Q: What does r2SCAN give for the (11-20) surface of CaAgBi (space group P63mc)?
A: The surface energy σ is 0.70 J/m².

Q: What does HSE06 give for monoclinic V4Sr4O11 (space group C2/c, monoclinic)?
A: The computed E_gap is 1.68 eV.

Q: What does r2SCAN give for Cd2SnGeP4 (space group I-4)?
A: The ion-clamped dielectric constant (r²SCAN) is 10.65.

Task: estimate the r²SCAN+rVV10 result for a (3-10) slab of triclinic Zn2Cd3TeSe4 (space group P1, triclinic).
Answer: surface energy σ 0.47 J/m²